Calculated properties

HSE06 predicts that the Hᵢ–Li_Ga pair in wurtzite GaN (P6₃mc, #186) (charge +1, spin 1, about Cs symmetry, nucleus: Ga with 4 N at 1.93 to 1.95 Å, 1.95 Å from the atom with the most spin, mean of 2 alike, the higher in isotropic coupling's size of 2 such) (remark: the isotropic part lacks core polarization) has an isotropic ⁶⁹Ga hyperfine coupling a of -56.7 MHz and an axial ⁶⁹Ga hyperfine coupling b (A∥ = a + 2b) of 1.08 MHz. r2SCAN+rVV10 predicts that SiCl2 adsorbed on bare monoclinic ZrO2(-111) (coverage 0.75 per nm², intact) has a shortest bond from adsorbate Cl to surface Zr of 2.67 Å, a shortest bond from adsorbate Si to surface O of 1.66 Å and a largest change in Si-Cl bond length on adsorption of 0.335 Å. PBEsol on r2SCAN+rVV10 geometries gives a polar orthorhombic Hf₀.₅Zr₀.₅O₂(001) thin film (space group Pca2_1) with silicon-terminated MoSi₂(001) top and bottom electrodes shorted together (8 cation planes thick, ordered alloy, tetragonal MoSi2 strained to fit the film, abrupt single-domain model, polarization counted from cubic fluorite) (remark: the same calculation in r2SCAN+rVV10 missed its lab check; includes any change in the interface's bonding) a change in the electron barrier on polarization switching (pointing away from the electrode minus toward it) of -0.92 eV. HSE06 predicts that a Ga atom (bonded to 4 O at 1.80 to 1.94 Å; bonded to the added O; 5.4 Å into the amorphous InGaZnO4 from the interface) at interstitial O (charge 0; 5.3 Å into the amorphous InGaZnO4 from the interface) in a stack of bilayer of a-Al₂O₃ on top of a-InGaZnO₄ (remark: one small model of the interface; includes a wider rearrangement of the stack) has an intrinsic-atomic-orbital (IAO) charge of Ga (ground state) of 1.11 e. DD-r2SCAN gives a Re_Mg center in rock-salt MgO (N↑ − N↓ equivalent to 1 μB at q = +4 and 2 μB at q = +3) (remark: an unsure charge correction; such values missed their lab check) a relaxation energy (charge +4, from the geometry of charge +3) of 1.19 eV, a Huang Rhys factor (charge +4, from the geometry of charge +3) of 15, an effective phonon energy (charge +4, along the +4/+3 configuration coordinate) of 78 meV, a relaxation energy (charge +3, from the geometry of charge +4) of 1.23 eV, a Huang Rhys factor (charge +3, from the geometry of charge +4) of 16 and an effective phonon energy (charge +3, along the +4/+3 configuration coordinate) of 75 meV. r2SCAN+rVV10 predicts that an O atom (bonded to C and Ti) of intact adsorbed Ti(OMe)4 on bare (0001) surface of α-Al₂O₃ (adsorbed at an areal density of 0.73/nm²) has a bond length O-C of 1.40 Å, a bond length O-Ti of 1.84 Å and a height above the adsorbate-free surface's top heavy atom of 3.4 Å. HSE06 predicts that N on O's site near the interface of SiO2 on the polar faces of GaN (6.0 Å into the amorphous SiO2 from interface 2, the N face, (000-1), of GaN against SiO2, at a site bonded to 2 Si) (remark: one site in one model; this method missed its lab check) has a transition level above valence band of GaN (0/-1) of 2.84 eV, a transition level below conduction band of GaN (0/-1) of 0.37 eV, a transition level above valence band of amorphous SiO2 (0/-1) of 3.87 eV and a transition level below conduction band of amorphous SiO2 (0/-1) of 3.61 eV. PBEsol on r2SCAN geometries predicts that an La atom inserted into amorphous In₂O₃ (+3 charge state, Fermi level at the middle of the gap, averaged over supercells using the most stable site in each) (remark: not checked against measurements; a learned potential made the glass) has a solution energy (against bulk La) of -8.39 eV and a solution energy (against a free La atom) of -13.13 eV. CCSD(T)//ωB97X-D3(BJ) gives the gas-phase dissociation MoCl2(PMe3) → MoCl2 + PMe3 (remark: not checked against measurements) a bond dissociation energy at 0 K of 1.80 eV. HSE06 gives a Pt_Si center in 3C-CSi (3C polytype, charge -1, spin 3/2, about Td symmetry, nucleus: Pt with 4 C at 2.07 Å, part of the defect and with the most spin) (remark: transition-metal guests' couplings missed their lab check; the orbital term is left out, and may be large) an axial ¹⁹⁵Pt hyperfine coupling b (A∥ = a + 2b) of 0.00 MHz. LAK on r2SCAN geometries predicts that an O atom (bonded to 1 In and 3 Zn; 3.19 Å from the defect) at an O vacancy (charge 0; the missing O was bonded to 2 In and 2 Zn; nearest metals Zn at 1.8 Å, In at 2.2 Å, In at 2.2 Å, Zn at 2.4 Å and Zn at 3.1 Å) in amorphous indium zinc oxide with an atomic In:Zn ratio of 1:3 (remark: such values missed their lab check; a learned potential made the glass; it may ionize in a larger cell; the sign means little, as η is near 1) has a quadrupole coupling C_Q of ¹⁷O of -1.82 MHz. HSE06 ΔSCF on r2SCAN+rVV10 geometries gives a surface O atom (bonded to 2 H and Hf; donating an H bond to O; 0.1 Å above the adsorbate-free surface's top heavy atom) beside reacted SF4 (split into F3S (on O) and F (on Hf)) on hydroxyl-covered monoclinic HfO₂(-111) with OH densities of 2.3 nm⁻² (terminal) and 2.3 nm⁻² (bridging) (adsorbed at an areal density of 0.76/nm²) (remark: its lab check passed, but had no case like this; other products may be lower) a core-level O 1s binding energy (from the vacuum level of the adsorbate-free surface, calibrated to one measured line) of 538.96 eV and a core-level O 1s binding-energy shift (relative to the substrate's own line) of 3.77 eV. HISS gives C on Si's site near the interface of SiO2 on 4H-SiC(1-100) (1.3 Å into the 4H-SiC from interface 2, at a site bonded to 3 C + 1 O) (remark: one site in one model; the same calculation in HSE06 missed its lab check) an effective correlation energy U (charge 0) of 4.29 eV and an effective correlation energy U (charge -1) of -0.30 eV. r²SCAN gives antipolar orthorhombic (Pbca) ZrO2 with Sn on 6.25% of the cation sites (clamped to the polar phase's (111) plane at 0% biaxial strain, in its own lowest orientation, one quasi-random Zr30Sn2O64 cell) (remark: not checked against measurements) an energy relative to the polar Pca21 film of -5.8 meV per formula unit. LDA predicts that the polar Pca2₁ phase of ZrO₂ with 3.12 cat.% Zn and compensating vacancies on 1.56% of O sites (on a (111) polar-phase template at 0% epitaxial strain, in its own energetically favored orientation, one Zr₃₁ZnO₆₃ quasirandom configuration) (remark: not checked against measurements) has a computed band gap (counting any defect levels) of 3.4 eV. r2SCAN ΔSCF on r2SCAN+rVV10 geometries gives a C atom (in C16H41N4Nb; bonded to 3 H and C; one of 9 alike) of reacted Nb(NtBu)(NEt2)3 (turned into C16H41N4Nb (with H2 from the slab, on O)) on α-cristobalite SiO2(101) with 4.9 single silanols per nm² (coverage 0.61 per nm²) (remark: not checked against measurements; other products may be lower) a core-level C 1s binding-energy shift (relative to C bonded to 3 H and C in gaseous Nb(NtBu)(NEt2)3, a mean over 9 such atoms) of 0.73 eV, an initial-state part of the C 1s shift (relative to C bonded to 3 H and C in gaseous Nb(NtBu)(NEt2)3, a mean over 9 such atoms) of 1.18 eV and a final-state (screening) part of the C 1s shift (relative to C bonded to 3 H and C in gaseous Nb(NtBu)(NEt2)3, a mean over 9 such atoms) of -0.45 eV. r2SCAN ΔSCF on r2SCAN+rVV10 geometries predicts that a C atom (bonded to O and 2 C, and to Pd of the surface; C-O 1.34 Å, C-C 1.43 to 1.49 Å, C-surface Pd 2.23 Å) of intact adsorbed acetylacetone (enol) on pristine palladium (111) substrate (adsorbed at an areal density of 0.95/nm²) (remark: its lab check passed, but had no case like this) has a core-level C 1s binding energy (from the Fermi level, calibrated to one measured line) of 285.82 eV. r²SCAN gives B on Al's site next to Si on Al's site in wurtzite AlN (P63mc) (charge -1, C1 symmetry, local vibrational mode: the 3rd highest of 4, mostly of atoms other than the defect's Si and B, in a phonon gap) a share of the mode's kinetic energy (on an N 1.79 Å from the defect's Si, the higher in share of 2 such) of 0.16, a share of the mode's kinetic energy (on an N 1.79 Å from the defect's Si, the lower in share of 2 such) of 0.14, a share of the mode's kinetic energy (on an N 1.78 Å from the defect's Si) of 0.10 and a share of the mode's kinetic energy (on the defect's B) of 0.03. rev-vdW-DF2 predicts that subsurface interstitial O under the Si-terminated TaSi2(10-12) surface (the most weakly bound atom of an adsorbed layer of 9.8 O atoms/nm² (10 per cell), with the others left on the surface, most stable site 2.15 to 4.3 Å deep) has a height of O above the clean surface's top atoms of -3.63 Å, a distance from O to the nearest Si of 1.69 Å, a distance from O to the nearest Ta of 2.28 Å, a distance from O to the nearest other O of the layer of 4.34 Å and a Bader charge of O of -1.66 e. transition-state theory on RPBE//r2SCAN+rVV10 gives the reaction PHC(CH3)3* → PH* + H* + CH2C(CH3)2(g) (β-hydride elimination; the group's β H atom goes to a surface Ge atom that is two bonds from its site) at the two atoms of one dimer (Ge-PHC(CH3)3 and Ge-H) on otherwise clean Si(001)-2×1, with its top layer of Ge (2.36 nm² cell) (remark: not checked against measurements) a log10 of the rate constant of crossing the barrier in s⁻¹ (400 °C) of -1.6, a log10 of the rate constant of crossing the barrier in s⁻¹ (600 °C) of 1.8, a log10 of the rate constant of crossing the barrier in s⁻¹ (800 °C) of 4.0 and a log10 of the rate constant of crossing the barrier in s⁻¹ (1000 °C) of 5.4. HSE06 gives the V_O–Zr_La pair in hexagonal La₂O₃ (P-3m1, #164) (charge -2, spin 3/2, on the O site with 4 La at a mean 2.39 Å, about C3v symmetry, nucleus: O with 4 La at 2.34 to 2.49 Å, 5.9 Å from the atom with the most spin) an isotropic ¹⁷O hyperfine coupling a of -2.23 MHz, an axial ¹⁷O hyperfine coupling b (A∥ = a + 2b) of -0.23 MHz, a quadrupole coupling eQVzz/h of ¹⁷O of -0.67 MHz, a field-gradient asymmetry η of 0.00, a net spin on the atom (in its Voronoi cell) of 0.006 electrons and a net s spin on the atom (in its PAW sphere) of 0.001 electrons. HISS gives a Ge_Cd center in zinc-blende CdTe (N↑ − N↓ equivalent to 1 μB at q = +1 and 0 μB at q = 0) (remark: such values missed their lab check) a vertical emission energy if radiative (electron capture at charge +1) of 0.65 eV, a vertical photoionization energy (electron release from charge 0) of 1.29 eV, a vertical emission energy if radiative (hole capture at charge 0) of 0.55 eV and a vertical photoionization energy (hole release from charge +1) of 1.20 eV. PBEsol on rescaled r2SCAN geometries predicts that a free-standing 0.62 nm thick (110) film of CoSi (P213) (12 atomic layers, both faces Si-terminated and cut 0.58 Å above the next Co/Si layer, with 3.7 F atoms/nm² adsorbed in an ordered layer on the top face, 300 K, current along [001]) (remark: not checked against measurements; functionals differ widely on its moments) has a ballistic conductance per width of 2.72 G₀/nm, a ballistic conductance per cross-sectional area of 0.339 ×10¹⁵ S/m², a ratio to the bulk's ballistic conductance per area of 4.49, a ratio to the bulk's conductivity (at the same constant relaxation time) of 4.14, a share of the ballistic conductance in the majority spin channel of 58 % and a ratio to the clean film's ballistic conductance (along the same crystal direction) of 0.706. rev-vdW-DF2//r2SCAN+rVV10 predicts that the reaction SiCl4(g) → SiCl3* + Cl* (dissociative adsorption; SiCl3 goes to the Si rest atom and Cl to the Si adatom) at an adatom and the nearest rest atom (bare Si and bare Si) on clean Si(111)-2×2 with adatoms (in-plane supercell area of 1.54 nm²) (remark: not checked against measurements) has an adsorption energy before reaction (negative if bound) of -0.54 eV and a reaction energy (from the separated reactants to the product) of -2.28 eV.